Computed values

Task: estimate the r2SCAN molecular dynamics result for one impact of a neutral 25 eV Ar atom on partially F-exchanged Cl–Si(100)-(2×1), one Cl per dimer atom before 3.4 exchanges of Cl for F per nm² (incident along the normal, aimed at a point 0.1 Å from the highest Si atom, on a line that passes 0.58 Å from F 1.5 Å above the top and 0.10 Å from Si at the top, slab at 0 K, depths below the host's highest atom, negative above it) (remark: one trajectory, not a mean).
Answer: depth of the projectile (at 1.2 fs) -4.70 Å, depth of the projectile (at 7.1 fs) -4.05 Å, depth of the projectile (at 13.1 fs) -3.40 Å, depth of the projectile (at 19.7 fs) -2.77 Å, depth of the projectile (at 21.3 fs) -2.65 Å and depth of the projectile (at 30.3 fs) -2.16 Å

Q: What does rev-vdW-DF2 give for the band of the skeletal bend at C bonded to three C and Ru (the 3rd highest in wavenumber of 4 such; 2 modes per cell) at the reacting site after the step O-H* + Ru(EtCp)(dmpd) → O-Ru(dmpd)* + EtCpH (dmpd = 2,4-dimethylpentadienyl) on OH-terminated α-cristobalite SiO2(101) with 4.9 single Si-OH groups per nm² (1.6 nm² cell) (remark: not checked against measurements; the product may have lower forms)?
A: The infrared intensity (per cell, field normal to the surface) is 11 km/mol.

Q: What does HSE06 give for an O vacancy with 2 of its neighboring O swapped for 2 N, near the a-HfO2/a-SiO2 interface (1.2 Å into the amorphous HfO2 from interface 1) (remark: one site in one model; a nearby site is lower; a lower state of another sort isn't counted; this method missed its lab check)?
A: The transition level above valence band of amorphous HfO2 (0/-1) is 4.25 eV.

Task: estimate the DD-PBE0 on HSE06 geometries result for a defect pair of a La-for-Al substitution and a Zr-for-Al substitution in α-aluminum oxide (R-3c) (charge -1, spin 1, about C1 symmetry, nucleus: Al with 6 O at 1.85 to 2.01 Å, 3.47 Å from the atom with the most spin).
Answer: quadrupole coupling eQVzz/h of ²⁷Al -6.02 MHz and net spin on the atom (in its Voronoi cell) 0.003 electrons

Task: estimate the r2SCAN result for the Ga–vacancy pair moving on the Ti sublattice in Ti2CN (I41/amd) (an ordered alloy) (remark: this method missed its lab check).
Answer: activation energy of diffusion at a fixed vacancy concentration 4.02 eV

Q: What does r2SCAN with HSE06 band edges + a polaron self-interaction correction give for K on Hf's site in HfZrO4 (Cmmm) (in the growth that favours it most, with chemical potentials relative to the elements of -2.19 eV for K and -9.21 eV for Hf) (remark: the host itself is unstable; the chemical potentials are unsure; not checked against measurements)?
A: The formation energy with Fermi level at valence band top (charge -2) is 8.43 eV.

Q: What does ωB97M-V/C-PCM//B3LYP-D4 give for aqueous acid attack by H3O⁺ on cluster-modeled TiO2 (Ti(OH)3-OTi(OH)3) with hydrolytic Ti-O bond rupture (1 further explicit water, etchant at 1 mol/L, hydrolysis) (remark: this method missed its lab check; the change with temperature is unreliable; the metal has fewer neighbors than in many solids, so may react far more easily than its film; the metal may hold too few waters; with so few waters the barrier may be far off; ωB97M-V's barriers on metals are below measured ones; forms with a further bridge, which can be much lower, were left out)?
A: The log10 of the Eyring rate per bond in s⁻¹ (80 °C, 1 mol/L of etchant) is 2.6 and the log10 of the Eyring rate per bond in s⁻¹ (160 °C, 1 mol/L of etchant) is 4.4.

Q: What does HSE06 give for an Au-for-Al substitution in Al2SbAs (P-4m2) (an ordered alloy, with the pure elements as reservoirs) (remark: not checked against measurements)?
A: The most stable charge with Fermi level in mid gap is 0.00 e, the formation energy with Fermi level at valence band top (charge -1) is 2.64 eV and the formation energy with Fermi level at valence band top (charge -2) is 3.74 eV.

Task: estimate the RPBE ΔSCF on r2SCAN+rVV10 geometries result for a Ta atom (in Cl4Ta; bonded to 4 Cl, and to 3 Rh of the surface) of the adsorbed product of the step TaCl5 → TaCl4* + Cl* on bare Rh(111) (coverage 1.01 per nm²) (remark: its lab check passed, but had no case like this; its calibration, in a metal, may not carry over; the product may have lower forms; less sure for a transition metal in a compound).
Answer: core-level Ta 4f7/2 binding energy (from the Fermi level, calibrated to one measured line) 24.14 eV

Task: estimate the rev-vdW-DF2 result for Hf(HI)NI3 on the Hf/N-terminated (100) surface of HfN.
Answer: Hf-N bond length within the adsorbate 1.90 Å

Q: What does optB88-vdW//rev-vdW-DF2 give for the surface reaction N2O_ads → NO_ads + N_ads on Ru(0001) with 5.9 × 10¹⁴ cm⁻² of preadsorbed CH3 (1.02 nm² cell) (remark: not checked against measurements)?
A: The reaction energy (each species adsorbed separately) is -2.02 eV.

Task: estimate the r2SCAN result for Be on Pt's site at the top of the slip by 1/6[11-2] on (111) in Pt (Fm-3m).
Answer: Bader charge of Be (on the site nearest the fault plane) 1.63 e, distance from Be to its nearest atom (on the site nearest the fault plane) 2.488 Å, Bader charge of Be (far from the fault) 1.63 e, distance from Be to its nearest atom (far from the fault) 2.691 Å and relaxation volume (far from the fault) -5.1 Å³

Task: estimate the HSE06 on r2SCAN geometries result for a Zn atom (with a share of the trapped electrons; neighbours O at 2.06, 2.16, 2.17 and 2.26 Å; nearest metal Ga at 2.60 Å; 1.94 Å from the defect) at an O vacancy holding one H (charge -1; as H on metal; the missing O was bonded to 2 Ga and 1 Zn; nearest metals Ga at 1.4 Å, Zn at 1.9 Å, Ga at 2.3 Å, Ga at 3.0 Å and Zn at 3.4 Å) in a-InGaZnO4 (remark: such values missed their lab check; a learned potential made the glass; it may ionize in a larger cell; metals trap two of the electrons, and in HSE06 such forms are almost never as stable as charge +1).
Answer: quadrupole coupling C_Q of ⁶⁷Zn -15.7 MHz and field-gradient asymmetry η 0.68

Task: estimate the HSE06 result for a defect pair of a Ge-for-Ga substitution and a native O interstitial in β-gallium(III) oxide (C2/m) (charge 0, spin 1/2, on the Ga site with 4 O at a mean 1.84 Å, about C1 symmetry, nucleus: Ga with 4 O at 1.83 to 1.86 Å, 2.64 Å from the atom with the most spin) (remark: this charge is never the stable one; the isotropic part lacks core polarization).
Answer: principal ⁶⁹Ga hyperfine value (smallest in size) -35.4 MHz, principal ⁶⁹Ga hyperfine value (middle in size) -36.7 MHz and principal ⁶⁹Ga hyperfine value (largest in size) -38.1 MHz

Q: What does PBEsol on HSE06 geometries give for Ga on Ti's site next to Ga on Ti's site in rutile TiO2 (P42/mnm) (charge -1, spin 1/2, about C2 symmetry, nucleus: Ti with 6 O at 1.82 to 2.16 Å, 2.16 Å from the atom with the most spin) (remark: this charge is never the stable one)?
A: The isotropic ⁴⁷Ti hyperfine coupling a is 1.68 MHz, the axial ⁴⁷Ti hyperfine coupling b (A∥ = a + 2b) is -0.14 MHz, the quadrupole coupling eQVzz/h of ⁴⁷Ti is -6.84 MHz and the net spin on the atom (in its Voronoi cell) is -0.018 electrons.

Task: estimate the r2SCAN with a full core hole result for an O atom (neighbours Zn at 1.95 Å (which has 4 O), In at 2.12 Å (6 O), In at 2.14 Å (5 O), In at 2.29 Å (6 O)) in amorphous multicomponent oxide with In, Ga and Zn cations in a mole ratio of 1:1:2 (defect-free, quenched sample 7, 1 eV broadening, energy scale calibrated to ZnO's measured peak) (remark: such values missed their lab check; a learned potential made the glass).
Answer: onset of the O K-edge absorption (where the cross-section reaches 0.25 Mb) 531.51 eV, centroid of the O K-edge absorption (over 528 to 548 eV) 538.53 eV, peak energy of the O K-edge absorption (1st of 3 peaks) 533.1 eV, peak energy of the O K-edge absorption (2nd of 3 peaks) 536.3 eV and peak energy of the O K-edge absorption (3rd of 3 peaks) 540.6 eV

Q: What does LAK on r2SCAN geometries give for an In atom (bonded to 6 O; to 5 O without the defect; 3.78 Å from the defect) at an O vacancy (charge +2; the missing O was bonded to 2 In and 1 Zn; nearest metals In at 2.3 Å, Zn at 2.4 Å, In at 2.6 Å, Zn at 2.9 Å and In at 3.1 Å) in amorphous multicomponent oxide with In, Ga and Zn cations in a mole ratio of 4:1:1 (remark: such values missed their lab check, which had only other elements; a learned potential made the glass)?
A: The quadrupole coupling C_Q of ¹¹⁵In is -233 MHz.

Q: What does PBE0-D3(BJ)/SMD//B3LYP-D4 give for the aqueous cleavage of the Ge-O bond of Ge(OH)3-OGe(OH)3 (a cluster model of GeO2) by HF (no further explicit waters, etchant at 1 mol/L, associative path) (remark: this method missed its lab check)?
A: The Gibbs energy barrier at 25 °C (largest rise from the reactants or any minimum reached first) is 65.8 kJ/mol and the log10 of the Eyring rate per bond in s⁻¹ (25 °C, 1 mol/L of etchant) is 1.3.

Task: estimate the r2SCAN on HSE06 geometries result for a defect pair of a Ge-for-Ga substitution and a native N interstitial in wurtzite gallium(III) nitride (P63mc) (charge +1, spin 1/2, about C1 symmetry, nucleus: N with 1 N at 1.33 Å and 2 Ga at 1.89 to 1.90 Å, part of the defect and with the most spin) (remark: in a test radical the isotropic part was over 25% off the all-electron value).
Answer: isotropic ¹⁴N hyperfine coupling a 34.9 MHz and axial ¹⁴N hyperfine coupling b (A∥ = a + 2b) 27.8 MHz

Task: estimate the RPBE//rev-vdW-DF2 result for the surface reaction (CH3)3CNH2(a) → (CH3)3CNH(a) + H(a) on the Al termination of Al3Ta(110) in the presence of 17.2 preadsorbed Al atoms per nm² (1.4 nm² cell) (remark: not checked against measurements).
Answer: reaction energy (each species adsorbed separately) -0.07 eV

Q: What does r2SCAN+rVV10 give for a gallium dangling bond back-bonded to three nitrogen atoms near the interface of SiO2 on polar Al0.25Ga0.75N faces (0.6 Å into the Al0.25Ga0.75N from interface 1, the metal face, (0001), of Al0.25Ga0.75N against SiO2, total charge 0, reaction: Ga• + HF → Ga-F + H) (remark: one path at one site in one model; not checked against measurements)?
A: The reaction energy from separated reactants to separated products is 0.40 eV.

Task: estimate the rev-vdW-DF2 on r2SCAN+rVV10 geometries result for the reaction La-O + H2O → La-OH + H-O of one molecule with one La-O bond in La2O3 (amorphous) (at one 2.34 Å bond picked as typical, with the attacked La bonded to 7 O, and the leaving O to 4 La at angles of 96°, 102° and 102° to the bond) (remark: the same calculation in r2SCAN+rVV10 missed its lab check on reaction energies; a learned potential made the glass; other bonds change too; the search is unsure in glasses with a metal; the attacked bond doesn't fully break; the search may have missed a lower form).
Answer: reaction energy (from the free gas and the empty glass, negative if favourable) -0.31 eV

Q: What does PBEsol on r2SCAN geometries give for the recoil ejection of HfS from the surface of reconstructed bare monoclinic HfO2(001) with O then replaced by S at 2.8 per nm² (kick along the outward normal to the group HfS as a whole with ligands that it shared with its neighbours, which has 4 Hf-O, 1 Hf-S and 1 S-Hf bonds to the surface and whose Hf lies 1.16 Å below the highest atom, 1.06 nm² cell at 0 K) (remark: not checked against measurements)?
A: The frozen-atom removal energy (to take neutral HfS far away with every atom frozen) is 19.01 eV.

Q: What does HISS give for a Se-for-O substitution in monoclinic zirconium dioxide (on the O site with 4 Zr neighbours at a mean 2.21 Å, net spin 0 μB at charge +4 and 1 μB at charge +3, in a metastable form at charge +3) (remark: it has rearranged away from the named sites; one charge is never the lowest (negative U))?
A: The mass-weighted displacement ΔQ between the charge states (+4/+3) is 3.97 amu^½ Å and the largest displacement of an atom between the charge states (+4/+3) is 0.35 Å.